First-principles data

HSE06 ΔSCF on r2SCAN+rVV10 geometries run on non-crystalline SiO₂ carrying 4.1 OH per nm² of surface, C atom (in C3H9O3Si; bonded to 3 H and O; one of 3 alike) of the adsorbed product of the step O-H* + SiPh(OMe)3 → O-Si(OMe)3* + C6H6, surface concentration Γ = 0.69 nm⁻² (remark: its lab check passed, but had no case like this; one small patch, and a learned potential made the glass; the surface is metastable, as it has a lower form; the product may have lower forms) finished: binding energy Eb of the carbon 1s level with respect to the vacuum level of the surface without adsorbates (calibrated to one measured line) = 292.26 eV